First-principles data

With LAK on r²SCAN geometries, we obtain for an O atom (bonded to 1 In and 3 Zn; 2.85 Å from the defect) at interstitial H (charge +1; as a hydroxyl; nearest metals Ga at 2.4 Å, Zn at 2.4 Å, Zn at 2.6 Å, Zn at 2.9 Å and Zn at 3.2 Å) in a-InGaZnO₄ (cooling rate 270 K/ps) (remark: such values missed their lab check; a learned potential made the glass) a ¹⁷O quadrupolar coupling constant C_Q of 1.10 MHz.